Q: What does r²SCAN+rVV10 give for the etch step (*O)3Ge(OH) + HF(g) → (*O)3GeF + H2O(g) (HF replacing OH; Ge in place of the reacting Si atom) on α-cristobalite SiO<sub>2</sub>(101) at a single-silanol coverage of 4.9 groups/nm² (in-plane cell area of 1.63 nm²) (remark: not checked against measurements)?
A: The E<sub>ads</sub> of the reactant (negative if bound) is -0.66 eV, the relative energy of the separated products (separated reactants = 0) is -0.09 eV, the reaction energy ΔE<sub>r</sub> (free reactants to adsorbed products, desorption excluded) is -0.82 eV and the desorption energy E<sub>des</sub> of the volatile product is 0.72 eV.

Task: estimate the r²SCAN+rVV10 result for the reaction SiHCl3(g) + H* → SiHCl2* + HCl(g) (exchange with a surface group; the two bonds swap partners) at a surface Ge atom next to Ge on hydrogen-terminated Si(001)-2×1 surface (surface supercell of 2.36 nm²) (remark: not checked against measurements).
Answer: reactant adsorption energy (negative if bound) -0.30 eV, reaction energy after desorption of the gaseous product, relative to the separated reactants 0.47 eV, E(adsorbed products) − E(separated reactants), before desorption 0.31 eV and desorption energy E<sub>des</sub> (gaseous product) 0.16 eV

Task: estimate the HSE06-D3(BJ)//r²SCAN+rVV10 result for the etch step F2(g) → F (on a further Si) + F (on the site's neighbour Si and the site's own Si), with the surface's Si-Si (the named bond) parted (the first reaction of F2 near the Si-Si back bond of (*Ge)(*Si)(*SiF)SiF; Ge in place of one of the site's Si neighbours) on Si(100)-(2×1), with one F on each dimer atom (1.18 nm² cell) (remark: not checked against measurements).
Answer: E<sub>ads</sub> of the reactant (negative if bound) -0.02 eV and E<sub>rxn</sub> (product minus isolated reactants) -5.54 eV

Q: What does RPBE//r²SCAN+rVV10 give for the etch step (*Ge)2(*GeH)GeF + HCl(g) → (*Ge)(*GeH)GeClF + *GeH (HCl breaking the Ge-Ge back bond) on Ge(100)-(2×1), with one H on each dimer atom (1.28 nm² cell) (remark: not checked against measurements)?
A: The E<sub>ads</sub> of the reactant (negative if bound) is 0.03 eV and the E<sub>rxn</sub> (product minus isolated reactants) is 0.36 eV.